First-principles data

Formula & Space group & Case & measured & Method & Result \\
\hline
La$_{4}$TiCr$_{2}$O$_{12}$ & R$\bar{3}$ & - & - & PBE+U & lattice constant a 5.543 Å; lattice constant c 26.35 Å \\
CaCeRu2O6 & R32 & at 2 GPa & - & PBEsol & lattice constant a 5.607 Å; lattice constant c 12.41 Å; density 7.052 g/cm³; mean distance to the nearest neighbour 2.048 Å \\
CoVO3F2 & Cmcm & - & - & PBE+U & lattice constant a 3.172 Å; lattice constant b 10.21 Å; lattice constant c 11.27 Å \\
HfTiGe2 & Pmma & -0.75% biaxial strain in the (001) plane & - & PBE & lattice constant a 7.559 Å; lattice constant b 3.805 Å; lattice constant c 4.868 Å; density 8.815 g/cm³; mean distance to the nearest neighbour 2.682 Å; shortest distance from Hf to its first shell of neighbours 2.682 Å \\
W$_{4}$MoN$_{5}$ & Amm2 & - & - & PBE & lattice constant a 2.901 Å; lattice constant b 2.871 Å; lattice constant c 24.84 Å; density 14.47 g/cm³; mean distance to the nearest neighbour 2.193 Å; shortest distance from Mo to its first shell of neighbours 2.205 Å \\
KSbO3 & Pnma & -2.4% biaxial strain in the (100) plane & - & PBEsol & lattice constant a 5.698 Å; lattice constant b 7.774 Å; lattice constant c 5.505 Å; density 5.689 g/cm³; mean distance to the nearest neighbour 2.095 Å; shortest distance from Sb to its first shell of neighbours 1.949 Å \\
TlGaTi$_{2}$S$_{6}$ & Pmm2 & uniaxially strained by -0.5% along [100] & - & PBEsol & lattice constant a 4.760 Å; lattice constant b 9.428 Å; lattice constant c 5.065 Å; density 4.107 g/cm³; mean distance to the nearest neighbour 2.329 Å; shortest distance from Ti to its first shell of neighbours 2.128 Å \\
Fe4Co8GaSi3 & R-3m & - & - & PBE & lattice constant a 3.996 Å; lattice constant c 39.13 Å \\
Li2ZnCdP2 & P-4m2 & - & - & PBE & lattice constant a 4.200 Å; lattice constant c 5.948 Å; density 4.014 g/cm³; mean distance to the nearest neighbour 2.554 Å; shortest distance from Zn to its first shell of neighbours 2.512 Å; longest distance from Zn to its first shell of neighbours 2.512 Å \\
Mg$_{2}$CdHgTe$_{4}$ & Cm & - & - & PBEsol & lattice constant a 15.20 Å; lattice constant b 4.595 Å; lattice constant c 7.899 Å; density 5.335 g/cm³; mean distance to the nearest neighbour 2.793 Å; β of the conventional cell 100.2 ° \\
MoN & P63/mmc & -1.6% biaxial strain in the (0001) plane & unstrained MoN (hexagonal): density = 9.2 g/cm³ (298 K) & PBE & lattice constant a 2.812 Å; lattice constant c 11.49 Å; density 9.278 g/cm³; mean distance to the nearest neighbour 2.152 Å; shortest distance from N to its first shell of neighbours 2.136 Å; longest distance from N to its first shell of neighbours 2.201 Å \\
InGaNAs & R3m & - & - & PBE & lattice constant a 3.716 Å; lattice constant c 19.85 Å; density 5.738 g/cm³; mean distance to the nearest neighbour 2.276 Å \\
In$_{4}$AlAs$_{5}$ & R3m & - & - & r²SCAN & lattice constant a 4.258 Å; lattice constant c 52.17 Å; density 5.235 g/cm³; mean distance to the nearest neighbour 2.582 Å \\
Y$_{4}$AsO$_{4}$Cl & P2/m & uniaxially strained by -1% along [010] & - & r²SCAN & lattice constant a 6.629 Å; lattice constant b 3.801 Å; lattice constant c 6.798 Å; density 5.138 g/cm³; mean distance to the nearest neighbour 2.375 Å; shortest distance from Y to its first shell of neighbours 2.222 Å \\
Ga$_{2}$AlB$_{2}$N$_{5}$ & Imm2 & (001) plane strained biaxially by -3.6% & - & rVV10 & lattice constant a 2.824 Å; lattice constant b 14.09 Å; lattice constant c 4.361 Å; density 4.937 g/cm³; mean distance to the nearest neighbour 1.683 Å; shortest distance from Ga to its first shell of neighbours 1.909 Å \\
In$_{2}$Ga$_{3}$P$_{2}$As$_{3}$ & Imm2 & at a pressure of 1 GPa & - & PBEsol & lattice constant a 4.023 Å; lattice constant b 4.044 Å; lattice constant c 28.72 Å; density 5.156 g/cm³; mean distance to the nearest neighbour 2.437 Å; shortest distance from Ga to its first shell of neighbours 2.385 Å \\